Computed values

We ran AM05 on InAl4SbAs4 (Imm2) (+1.5% biaxial strain in the (001) plane) and found that its computed smallest direct gap is 0.866 eV.